Computed values

| formula | case | theory | remark | C_Q(⁷¹Ga) [MHz] |
|---|---|---|---|---|
| amorphous Ga-Zn oxide (Ga:Zn = 5:1) | Ga atom (bonded to 4 O; 2.45 Å from the defect) at interstitial H (charge -1; as H on metal; nearest metals Ga at 1.5 Å, Ga at 2.5 Å, Ga at 2.8 Å, Ga at 2.9 Å and Ga at 2.9 Å) | LAK on r2SCAN geometries | such values missed their lab check; a learned potential made the glass; usually not the lowest form at this charge; includes a lasting rearrangement of the glass | -20.7 |